Simulation summary

HfPdTe4 in P-3m1, no. 164, Te-site P (PTe) (next to 3 Pd), 1 out of 16 by rVV10 → DOS within ~0.4 eV of E_F 0.389 states/eV per atom
Gd2O3 in Ia-3, no. 206, O-site H (HO), 1 out of 24 by SevenNet-0 (machine-learned potential) → substitutional energy 4.6 eV
BaSi2 in Pnma, no. 62, Si-site Be (BeSi) (site 3 of 3), 1 out of 16 by DFT (LDA) → theoretical energy gap between occupied and unoccupied states 0.047 eV
SrAu5Ga in I-4m2, no. 119, (100) face, film thickness 3.6 Å by TASK (remark: doubtful) → DOS within ~0.2 eV of E_F 0.193 states/eV per atom
RbBeF3 in P212121, no. 19, (001) face, film thickness 6.3 Å by r²SCAN+D3(BJ) → surface energy σ 0.2 J/m2
Ga2PBi in I-42d, no. 122, neutral P-on-Bi antisite (PBi), pure-element reservoirs, 32-atom supercell by DFT (LDA) (remark: doubtful: it includes the strain energy of another functional's geometry) → formation energy E_f -0.2 eV
In2BNP2 in P3m1, no. 156, B-site Si (SiB), 1 out of 4 by DFT-r2SCAN (remark: doubtful: it includes the strain energy of another functional's geometry) → substitutional energy -0.5 eV
Cs2CaCd2O4 in C2/m, no. 12, O-site N (NO) (6-fold site), 1 out of 12 by DFT-HSE06 → theoretical widest band gap in the vicinity of the Fermi level 2.110 eV, theoretical energy gap between occupied and unoccupied states 2.110 eV, total magnetic moment per cell 1 μ_B, largest on-site spin moment 0.768 μ_B
BaSrSiO4 in P21/m, no. 11, neutral vacant Ba site (VBa), cell size N_atoms = 28 by DFT-HSE06 → theoretical widest band gap in the vicinity of the Fermi level 4.645 eV, theoretical energy gap between occupied and unoccupied states 0.151 eV, total magnetic moment per cell 2 μ_B, largest on-site spin moment 0.522 μ_B
Y2Pd4ZnSi3 in P-4m2, no. 115, neutral vacant Pd site (VPd) (site 1 of 3), pure-element reservoirs, 30-atom supercell by DFT-r2SCAN → formation energy E_f 2.2 eV
Ba2Ag in P-3m1, no. 164, (10-10) face, film thickness 8.2 Å by DFT-HSE06 → DOS within ~0.2 eV of E_F 0.939 states/eV per atom
Ni4Zn in I4/m, no. 87, (110) face, film thickness 3.9 Å by DFT-r2SCAN → theoretical bandgap 0.0 eV